DFT results

Formula  Symmetry  Functional  Remark  Energy relative to the composition-weighted average of TiWPt2Si4 and TiWCo2Si4 in their P2/m forms [meV/atom]
Ti2W2Co3PtSi8  C2/m  DFT-r2SCAN  doubtful: the cell and its end members may not have kept one structure  8.576